Simulation summary

## C₁₄H₁₀N₂O₄S [P-1]
r2SCAN+rVV10 results
computed bandgap: 2.3 eV